Computed values

At the DFT-r2SCAN level, S substituting for Al at the coincidence interface of Al-terminated θ-CuAl2(001) with O-terminated α-quartz SiO2(0001) (substitutional on Al (1.1 Å from the interface plane, one solute per 1.08 nm²), 3:5 commensurate cells, misorientation 15°, SiO2 strains 3.5% and -0.4%) (remark: not checked against measurements; an idealized interface, with no sites tried inside the SiO2; the partner has distorted) shows an E_seg relative to a substitutional site in bulk CuAl2 (negative if bound) of -1.65 eV.

At the r2SCAN on PBEsol geometries level, silicon atoms randomly occupying molybdenum lattice sites in MoSi2 (I4/mmm) (12.2 defects per 100 lattice sites, i.e. 37% of the Mo sublattice) (remark: the lattice partly rebuilt itself on relaxing) shows an approximate percentage of the projected density of states at EF on Mo atoms of 56 % and an approximate percentage of the projected density of states at EF on Si atoms of 44 %.

At the optB88-vdW//r2SCAN+rVV10 level, RuO4 adsorbed on a full inhibitor layer of methanethiol (bound by MeSH → CH3S* + ½ H2; 6.3 per nm²) on clean Ru(0001) (cell footprint 1.57 nm²) (remark: not checked against measurements; the adsorbed precursor is ionized, so this holds only at about one per cell) shows a molecular adsorption energy (negative if bound) of -1.32 eV.

At the harmonic transition-state theory on r2SCAN+rVV10//rev-vdW-DF2 level, the reaction Al(N(CH3)2)2(dmap)* → Al(N(CH3)2)2* + dmap* on Al/Ni-terminated NiAl(110) (dmap: 1-dimethylamino-2-propoxide) (remark: the same calculation in rev-vdW-DF2 missed its lab check on barriers) shows a log10(k1/s⁻¹), forward step, T = 200 °C of 1.9, a log10(k1/s⁻¹), forward step, T = 300 °C of 4.0, a log10(k1/s⁻¹), forward step, T = 400 °C of 5.5, a log10 of the backward rate constant in site⁻¹ s⁻¹ at 300 °C and unit coverages of 6.2 and a log10 of the reaction probability per gas-surface collision at 300 °C of 0.0.

At the one-shot HSE06 on r2SCAN+rVV10 orbitals and geometries level, an unsupported (010) nanosheet comprising 8 cationic layers of orthorhombic Pca21-ZrO2 (bare slab, in-plane cell relaxed, areas taken before relaxation, polar axis [001]) (remark: not checked against measurements) shows a surface energy per unit area (mean of both faces) of 1.73 J m-2, a relative energy ΔE referenced to monoclinic P21/c bulk of 424.9 meV per cation and a relative energy of the parent bulk polymorph, referenced to bulk monoclinic P21/c of 62.4 meV per cation.

According to vdW-DF2, ZrCp(NMe2)3 adsorbed on bare TiN(100) (coverage 0.86 per nm², intact) has a shortest interfacial Zr-N bond, adsorbate Zr to substrate N of 2.44 Å.

At the HSE06 (relaxed in HSE06) level, N_O in low-density a-InGaZnO4 (4.75 g/cm³) (n-type limit (EF at the CBM), chemical potentials set by ½N2 and ½O2, original first shell of the O site: Ga at 1.84 Å, In at 2.04 and 2.11 Å) (remark: a learned potential made the glass; not checked against measurements, and a related check on crystals missed; one site in one model) shows a defect formation energy E^f[X^q] for q = 0 of 4.74 eV and a defect formation energy E^f[X^q] for q = -1 of 4.01 eV.

According to RPBE, tantalum impurity at the CSL Σ5 (310)[001] symmetric tilt boundary in fcc rhodium (one segregated atom for every 0.91 nm² of boundary) (remark: the same calculation in r2SCAN missed its lab check) has a ΔE_seg for the most stable segregation site, bulk Rh substitutional reference (negative = attractive) of -0.20 eV.

According to transition-state theory on HSE06-D3(BJ)//r2SCAN+rVV10, the reaction Si-H* + Ti(NMe2)4 → Si-Ti(NMe2)3* + HNMe2 (ligand exchange on a hydrogen-ended surface) on Si(100)-(2×1), with one H on each dimer atom (1.18 nm² cell) (remark: not checked against measurements; a lower path may exist) has a base-10 logarithm of the rate constant (s⁻¹) at 100 °C, with the adsorbed state as the initial state of 5.3, a base-10 logarithm of the rate constant (s⁻¹) at 200 °C, with the adsorbed state as the initial state of 6.9, a base-10 logarithm of the rate constant (s⁻¹) at 300 °C, with the adsorbed state as the initial state of 8.0 and a base-10 logarithm of the rate constant (s⁻¹) at 400 °C, with the adsorbed state as the initial state of 8.7.

According to rev-vdW-DF2 on r2SCAN+rVV10 geometries, one Ne atom in amorphous SiO2 of low density (remark: not checked against measurements; the glass is a bond-switching model; in some cells the barrier is only a lower bound for its path, or a lower path may be missing, or the top is approximate, as no saddle converged) has a median of ETS − E_gas for permeation over 5 cells (TS: highest point of the easiest path through the glass, gas: free-gas reference state) of -0.05 eV and a median of ETS − E_min for diffusion over 5 cells (TS: highest point of the easiest path through the glass, min: lowest-energy site) of 0.04 eV.

At the r2SCAN+rVV10 level, a free-standing (010) film of 6 cation layers cut from polar orthorhombic (Pca21) HfO2 (polar axis c, with 4 H2O taken up on each face per 26 Å² cell) (remark: not checked against measurements) shows a mean Bader charge of the cations in cation layer 1, counted inward from the surface and averaged over the two faces of 2.66 e, a mean Bader charge of the cations in cation layer 2, counted inward from the surface and averaged over the two faces of 2.66 e and a mean Bader charge of the cations in cation layer 3, counted inward from the surface and averaged over the two faces of 2.66 e.

According to r2SCAN+rVV10//rev-vdW-DF2, the reaction Ir(C2H4)2(acac)(g) + 1/2 chd(g) → Ir(s) + Hacac(g) + 1/2 C6H6(g) + 2 C2H4(g) (Hacac: acetylacetone (enol), acac: acetylacetonate, chd: 1,3-cyclohexadiene) (remark: this method missed its lab check, putting depositions too far uphill) has an electronic energy change of the reaction, ΔE of -0.44 eV, a reaction free energy ΔG(T = 200 °C, pi = 1 bar for each gas) of -2.10 eV, a reaction free energy ΔG(T = 300 °C, pi = 1 bar for each gas) of -2.42 eV and a reaction free energy ΔG(T = 400 °C, pi = 1 bar for each gas) of -2.73 eV.

At the r2SCAN ΔSCF on r2SCAN+rVV10 geometries level, a Cl atom (bonded to Si, and to Ni of the surface) of intact adsorbed SiMe3Cl on clean NiSi(010) slab (Miller indices referred to the Pnma cell with b shortest) (adsorbed at a surface density of 0.89 × 10¹⁴ per cm²) (remark: not checked against measurements; the thin slab distorts; the surface is metastable, as it has a lower form; at best metastable, as a reacted form is lower) shows a core-level Cl 2p3/2 binding-energy shift (relative to Cl bonded to Si in gaseous SiMe3Cl, after adding the adsorbate-free surface's work function) of -0.67 eV, an initial-state part of the Cl 2p3/2 shift (relative to Cl bonded to Si in gaseous SiMe3Cl, after adding the adsorbate-free surface's work function) of 1.57 eV and a final-state (screening) part of the Cl 2p3/2 shift (relative to Cl bonded to Si in gaseous SiMe3Cl, after adding the adsorbate-free surface's work function) of -2.24 eV.

According to rev-vdW-DF2, CH-substituted 1T-HfS2 single layer, CH on the S sublattice, free-standing (remark: depends on the cell's size; a carrier spreads over the cell; not checked against measurements) has a formation energy when neutral (from graphite, H2 gas and α-S) of 3.63 eV.

According to DFT-r2SCAN, LiNbO3 (R3c) (LiNbO3-type structure, in hydrostatic tension) has a Li-O bond length (most elongated bond) at an average linear strain of 0% of 2.049 Å, a Li-O bond length (most elongated bond) at an average linear strain of 0.8% of 2.089 Å, a Li-O bond length (most elongated bond) at an average linear strain of 2% of 2.158 Å and a Li-O bond length (most elongated bond) at an average linear strain of 4% of 2.320 Å.

According to PBE0-D3(BJ)/SMD//B3LYP-D4 with no outer waters, the aqueous conversion of [VOF3(H2O)2] (distorted octahedral, singlet) to [VOF3(H2O)] (square pyramidal, singlet) (atom balance closed with H2O(liq)) (remark: not checked against measurements) has a change in standard Gibbs free energy at 25 °C of -3.0 kJ/mol.